- Fe$_{2}$Ag$_{3}$B (P$\bar{3}$m1, No. 164): r2SCAN bulk modulus 118 GPa
- NiWN$_{2}$ (P6$_{3}$/mmc, No. 194): r2SCAN bulk modulus 296 GPa
- NaCaSn3GeAs4 (Pm): r2SCAN+rVV10 bulk modulus 49 GPa
- Rh$_{2}$Ir$_{2}$Si$_{3}$Sb (P2$_{1}$/c, No. 14): r2SCAN bulk modulus 199 GPa